H/Si(110) (H-capped everywhere but the reacting site), band of the P-H stretch of PH2 bonded to Si (2 modes per cell) at the reacting site after the step PH3(g) → PH2* + H* (at two bonded surface atoms (bare Si and bare Si)), 1.3 nm² supercell
functional: r²SCAN+rVV10
remark: the product may have lower forms
intensity-weighted mean harmonic frequency: 2392 1/cm
Morse-corrected vibrational frequency: 2301 1/cm
harmonic wavenumber after deuteration (H → D): 1717 1/cm

α-cristobalite SiO2(101) with 4.9 single silanols per nm², band of the scissor of SiH2 bonded to I and O (one mode per cell) at the reacting site after the step O-H* + SiH2I2 → O-SiH2I* + HI, 1.6 nm² cell
functional: rev-vdW-DF2
remark: such values missed their lab check in r2SCAN+rVV10; the product may have lower forms
band position (harmonic approximation): 931 1/cm